Calculated properties

crystal	symmetry	case	functional	remark	γ_surf [J/m^2]
Fe3Co2Ir3	P4mm	(102) surface	r²SCAN	-	2.69
(011) Ca16Si14BAsN32 surface	#3	-	r²SCAN	may be polar	1.69
(001) NiGe4As2 surface	#62	spin polarization neglected	r²SCAN	-	0.55
LiMg2InSb4	Pc	(011) surface	r²SCAN	-	0.47
HfSnS3	R-3	(0001) surface	r²SCAN	-	0.06
(0001) Ti9Ge2N8 surface	#164	-	r²SCAN	-	0.98
Ba2FeSbO6	Fm-3m	(210) surface	r²SCAN+U	-	1.23
(114) LiVN2 surface	#122	-	r²SCAN	may be polar	1.86
(100) Cs2NiTe2 surface	#58	spin polarization neglected	r²SCAN+rVV10	-	0.22
CsFeAl2F9	C2/c	(021) surface	r²SCAN	may be polar	0.77
(21-30) SrLaY3Ge3O13 surface	#173	-	r²SCAN	-	1.30
(101) Cs2AgGaBr4Cl2 surface	#139	-	r²SCAN+rVV10	-	0.25
(100) Zr3TaN4 surface	#221	-	r²SCAN	-	1.56
(110) thortveitite-type Sc2Si2O7 surface	-	-	r²SCAN	-	1.04
(001) Ba4PtP2 surface	#122	-	r²SCAN+rVV10	may be polar	0.78
(601) HfO2 surface	#12	-	r²SCAN	-	1.23